{"formula": "MnFe4In5O15", "sg": "Cmcm", "xc": "r²SCAN+U", "remark": "the magnetic order is undecided", "net magnetization [μ_B/atom]": 0.16}
{"formula": "Y2O2Se", "sg": "I4/mmm", "xc": "r²SCAN+rVV10", "V/N [Å3/atom]": 17.4}
{"formula": "V2P3", "sg": "C2/m", "xc": "the learned potential PET-OMATPES, at its own relaxed structure and not DFT's", "volume after relaxation with a machine learning potential [Å3/atom]": 13.20, "E_f (MLIP energies, MLIP-relaxed geometries) [eV/atom]": -0.697, "machine-learned force field energy above the hull of competing phases at MLFF-optimised geometries [meV per atom]": 34}
{"formula": "ZrSnGe", "sg": "Fdd2", "xc": "r2SCAN", "ΔHf [eV/atom]": -0.45}
{"formula": "TiW8Mn", "sg": "R-3m", "case": "double counting: fixed, bands: r2scan, kelvin: 600", "xc": "r²SCAN+DMFT at 600 K with a fixed double counting, paramagnetic", "paramagnetic DMFT band gap [eV]": 0.0, "effective mass enhancement from dynamical mean-field theory": 1.15, "maximum persistent local magnetic moment along one axis in the paramagnetic state (DMFT) [μB]": 0.43}
{"formula": "ilmenite-type CaPbO3", "xc": "r²SCAN+rVV10", "modulus of rigidity (G) [GPa]": 48, "elastic modulus (E) [GPa]": 128}
{"formula": "MgSi5", "sg": "P31m", "xc": "r2SCAN", "ΔHf [eV/atom]": 0.01}
{"formula": "Si5B24", "sg": "P1", "xc": "r²SCAN+rVV10", "ρ_calc [g/cm^3]": 2.35, "cohesive energy [eV/atom]": 5.99}
{"formula": "Ca2CrOsO6", "sg": "P21/c", "xc": "r2SCAN", "maximum local magnetic moment [μB]": 2.23, "magnetization [T]": 0.00, "E(lowest non-FM order) − E(FM) [meV per magnetic atom]": -177}
{"formula": "Zn3SnSe5", "sg": "Pm", "xc": "r²SCAN+rVV10", "V/N [Å3/atom]": 23.7}
{"formula": "Sc2HfSi", "sg": "P-4", "xc": "r2SCAN", "V/N [Å3/atom]": 20.7}
{"formula": "CuAuTa2Se5", "sg": "Pm", "xc": "r²SCAN+rVV10", "ρ_calc [g/cm^3]": 8.69, "energy relative to the most stable decomposition products [meV per atom]": 51, "cohesive energy [eV/atom]": 4.89, "Fermi-level density of states [per eV per atom]": 0.21}